First-principles data

formula	symmetry	system	method	result	expt.
TiOs (B$_{2}$) (Os richness: 0.5)	-	-	GGA-PBE	average surface energy 2.59 J/m^2; spread in work function 362 meV; average surface stress 2.14 N/m	-
YTi6Rh3	Cmcm	-	r²SCAN	E$_{surf}$ for the lowest-energy termination of the most easily formed face 0.85 J/m^2; work function ϕ of the energetically favoured termination of the easiest-to-form crystal face 2.91 eV	-
tetragonal PrNi$_{2}$P$_{2}$	I4/mmm	-	r²SCAN	ΔE$_{f}$ -1.0 eV atom⁻¹	-
TiN/HfO$_{2}$ (2.9 nm)/SiO$_{2}$ (0.4 nm) with 1 Al and 1 Y in the cap plane and 2 Pt in the contact plane	-	-	our DFT code (LDA)	V$_{th}$ 0.903 V; log10(J$_{G}$) -13.3 A/cm²; Q$_{ch}$/q 0.000319 10¹²/cm²; effective WF 5.11 eV; W$_{sep}$ 7.60 J/m^2	-
orthorhombic Er$_{2}$NiSn$_{6}$	Cmmm	-	LDA	V/N 22 Å³/atom	-
orthorhombic U$_{2}$Sn$_{5}$Bi	Pmmm	-	r²SCAN	crystal density 10.13 g/cc; decomposition energy (negative if stable) 29 meV/atom; cohesive energy of the solid 3.91 eV atom⁻¹; D(E$_{F}$) 0.57 per eV per atom	-
GdCoIn5	P4/mmm	-	r²SCAN	ΔE$_{f}$ -0.3 eV atom⁻¹	-
4H-SiC with aluminum doping of 10^18.7 cm⁻³ for a growth temperature of 1600 °C and an anion share of 1	-	-	VASP (PBEsol)	log₁₀ of the free-hole density n$_{h}$ in cm⁻³ 17.99; decimal logarithm of the compensation charge density in cm⁻³ 12.61; supersaturation expressed as a chemical potential difference -0.926 eV	-
zinc-blende boron monoarsenide	-	-	HSE06+D3	computed lowest direct bandgap 4.15 eV; crystal density 5.40 g/cc; decomposition energy (negative if stable) -17 meV/atom	smallest direct gap 4.12 eV (298 K, ellipsometry), density 5.22 g/cm³ (zincblende, 300 K)
InSe-based alloy (GaSe fraction: 20%, dopant: Cd, doping level: 10^17.6/cm³, growth temp.: 650 °C, anion share: 0.72)	-	-	HSE06 defect energies in mass action	log10 of the solubility limit in cm⁻³ 17.31; supersaturation expressed as a chemical potential difference 0.0890 eV	-
trigonal Tl$_{2}$SrXeS$_{2}$	P-3m1	(0001) surface	band alignment in G0W0 (on r²SCAN's bands)	IP (G0W0, most stable surface) 4.96 eV; E$_{vac}$ − E$_{CBM}$ (G_0W_0) 1.94 eV	-
cubic triplatinum tetroxide (Pt$_{3}$O$_{4}$)	Pm-3n	(100) surface, same orientation, cut at a different position	r²SCAN+rVV10	surface formation energy 2.5 J/m^2	-